Ti$_2$Cl (P-3m1) / rev-vdW-DF2 / volume 18.0 Å³ per atom